Ba2Fe2OSe2F2 (I4/mmm) | r2SCAN | energy of formation: -2.3 eV/atom